Computed values

formula  symmetry  system  method  energy of the lowest unoccupied d state relative to the CBM (G0W0 on HSE06) [eV]
CuCdO2  C2/m  start: HSE06  spin-polarised G0W0 from HSE06  1.24
NiAs-type manganese monoxide  -  start: HSE06  spin-polarised G0W0 from HSE06  1.61